First-principles data

- LaScCo2Te2 in P-4m2: SevenNet-0 (machine-learned potential) energy of mixing from ScCoTe and LaCoTe in the F-43m structure 23.95 meV/atom